Relaxed structures from a DFT study of these cases:
- Pd in place of one Si atom 0.4 Å below the Sc-terminated ScSi(010) surface; axes c < a < b
- Pd in place of one Si atom 2.1 Å below the Sc-terminated ScSi(010) surface; axes c < a < b
- Pd in place of one Si atom 5.4 Å below the Sc-terminated ScSi(010) surface; axes c < a < b

They can include metastable forms, forms that only their symmetry keeps from distorting, and reference structures, such as a clean host or a free molecule. Many lattices were held, and may come from another functional. Learned potentials proposed many of the starting structures, and made any amorphous part.

A slab (1 Pd, 24 Sc and 23 Si atoms), relaxed in rev-vdW-DF2 with the first 16 atoms held:
48
Lattice="7.9506 0 0 -3.9753 7.3165 0 0 0 26.1" pbc="T T F"
Sc 1.988 2.744 5.5
Sc 5.963 2.744 5.5
Sc -1.988 6.402 5.5
Sc 1.988 6.402 5.5
Si 0 0.915 6.062
Si 3.975 0.915 6.062
Si 0 4.573 6.062
Si 3.975 4.573 6.062
Si 0 2.744 7.682
Si 3.975 2.744 7.682
Si 0 6.402 7.682
Si 3.975 6.402 7.682
Sc 1.988 0.915 8.244
Sc 5.963 0.915 8.244
Sc -1.988 4.573 8.244
Sc 1.988 4.573 8.244
Sc -0.002 2.743 10.435
Sc 3.974 2.743 10.435
Sc -0.002 6.401 10.429
Sc 3.974 6.401 10.43
Si 1.985 0.914 10.995
Si 5.962 0.914 10.996
Si -1.99 4.572 10.996
Si 1.986 4.572 10.996
Si 1.986 2.743 12.607
Si 5.961 2.743 12.608
Si -1.994 6.401 12.605
Si 1.99 6.401 12.605
Sc -0.002 0.918 13.191
Sc 3.973 0.904 13.178
Sc -0.002 4.582 13.179
Sc 3.973 4.568 13.191
Sc 1.985 2.743 15.367
Sc 5.961 2.744 15.367
Sc -1.999 6.402 15.364
Sc 1.995 6.402 15.364
Si 3.973 0.9 15.933
Si -0.002 4.588 15.934
Si -0.003 0.918 15.963
Si 3.973 4.569 15.964
Si 3.973 2.701 17.562
Si -0.002 2.785 17.56
Si -0.002 6.402 17.574
Pd 3.974 6.402 17.643
Sc 1.962 0.902 18.05
Sc 5.985 0.902 18.05
Sc -2.013 4.585 18.05
Sc 2.01 4.585 18.05

A slab (1 Pd, 24 Sc and 23 Si atoms), relaxed in rev-vdW-DF2 with the first 16 atoms held:
48
Lattice="7.9506 0 0 -3.9753 7.3165 0 0 0 26.1" pbc="T T F"
Sc 1.988 2.744 5.5
Sc 5.963 2.744 5.5
Sc -1.988 6.402 5.5
Sc 1.988 6.402 5.5
Si 0 0.915 6.062
Si 3.975 0.915 6.062
Si 0 4.573 6.062
Si 3.975 4.573 6.062
Si 0 2.744 7.682
Si 3.975 2.744 7.682
Si 0 6.402 7.682
Si 3.975 6.402 7.682
Sc 1.988 0.915 8.244
Sc 5.963 0.915 8.244
Sc -1.988 4.573 8.244
Sc 1.988 4.573 8.244
Sc -0.002 2.747 10.432
Sc 3.974 2.744 10.433
Sc -0.002 6.398 10.432
Sc 3.973 6.401 10.433
Si 1.986 0.914 10.99
Si 5.961 0.914 10.99
Si -1.992 4.572 10.999
Si 1.988 4.572 10.999
Si 1.989 2.743 12.6
Si 5.957 2.744 12.6
Si -1.994 6.401 12.601
Si 1.989 6.401 12.601
Sc -0.002 0.937 13.187
Sc 3.973 0.891 13.187
Sc -0.002 4.572 13.18
Sc 3.973 4.572 13.247
Sc 1.993 2.725 15.364
Sc 5.952 2.725 15.364
Sc -1.998 6.421 15.364
Sc 1.993 6.421 15.364
Si -0.003 0.92 15.948
Si 3.973 0.909 15.948
Si -0.003 4.574 15.947
Pd 3.972 4.573 16.021
Si -0.003 2.75 17.58
Si -0.003 6.397 17.58
Si 3.972 2.697 17.652
Si 3.972 6.451 17.652
Sc 1.984 0.915 18.04
Sc 5.96 0.916 18.04
Sc -1.989 4.573 18
Sc 1.982 4.574 18

A slab (1 Pd, 24 Sc and 23 Si atoms), relaxed in rev-vdW-DF2 with the first 16 atoms held:
48
Lattice="7.9506 0 0 -3.9753 7.3165 0 0 0 26.1" pbc="T T F"
Sc 1.988 2.744 5.5
Sc 5.963 2.744 5.5
Sc -1.988 6.402 5.5
Sc 1.988 6.402 5.5
Si 0 0.915 6.062
Si 3.975 0.915 6.062
Si 0 4.573 6.062
Si 3.975 4.573 6.062
Si 0 2.744 7.682
Si 3.975 2.744 7.682
Si 0 6.402 7.682
Si 3.975 6.402 7.682
Sc 1.988 0.915 8.244
Sc 5.963 0.915 8.244
Sc -1.988 4.573 8.244
Sc 1.988 4.573 8.244
Sc -0.002 2.743 10.43
Sc 3.974 2.743 10.43
Sc -0.001 6.401 10.433
Sc 3.973 6.401 10.433
Si 1.986 0.9 11.005
Si 5.961 0.926 11.011
Si -1.99 4.561 11.009
Si 1.986 4.584 11.005
Pd 1.986 2.742 12.635
Si 5.96 2.744 12.606
Si -1.99 6.388 12.598
Si 1.985 6.413 12.599
Sc 0.002 0.897 13.203
Sc 3.968 0.897 13.203
Sc 0.002 4.588 13.203
Sc 3.968 4.588 13.203
Sc 1.984 2.743 15.373
Sc 5.959 2.743 15.386
Sc -1.991 6.389 15.386
Sc 1.984 6.414 15.386
Si -0.01 0.912 15.963
Si 3.978 0.912 15.964
Si -0.01 4.575 15.965
Si 3.978 4.575 15.964
Si -0.009 2.743 17.637
Si 3.977 2.743 17.637
Si -0.003 6.402 17.637
Si 3.972 6.402 17.636
Sc 1.984 0.92 18.009
Sc 5.959 0.912 18.028
Sc -1.991 4.574 18.028
Sc 1.984 4.567 18.009
